First-principles data

compound	system	theory	⁷⁵As NQCC [MHz]	net spin within the atom's Voronoi cell [electrons]
zinc-blende AsGa	Co(Ga), charge -1, spin 3/2, about Td symmetry, nucleus: As with 4 Ga at 2.45 to 2.46 Å, 10.12 Å from the atom with the most spin, mean of 12 alike	PBEsol on HSE06 geometries	-1.28	0.004